Calculated properties

[r2SCAN+U] trirutile V2WO6: rigidity modulus = 100 GPa, E = 261 GPa
[DFT-HSE06] NaBiTc2O6 (Pmn21): theoretical bandgap = 2.52 eV
[DFT-r2SCAN] CaGeO4 (P1): magnetization M = 0.03 Bohr magnetons per atom
[DFT-r2SCAN] LaCmAu2 (Pnma): formation energy = -0.85 eV atom⁻¹
[DFT-r2SCAN] Y2Zr4O11 (Cc): mass per unit volume = 5.75 g cm⁻³, energy relative to competing phases = -8 meV atom⁻¹, crystal binding energy relative to isolated atoms = 7.47 eV atom⁻¹ [lab value: Zr0.8Y0.4O2.2 (alloy, cubic, Fm-3m): density 5.75 g/cm³ (single crystal, 298 K)]
[r2SCAN+rVV10] LaThC (R-3m), spin-unpolarized: mass per unit volume = 8.45 g cm⁻³, crystal binding energy relative to isolated atoms = 6.34 eV atom⁻¹, total density of states (TDOS) at E_F = 1.028 per eV per atom
[DFT-r2SCAN] IrCu2Ag (Fm-3m): magnetization M = 0.00 Bohr magnetons per atom
[DFT-r2SCAN] Na3Os5Pb2 (P4/nmm): formation energy = 0.14 eV atom⁻¹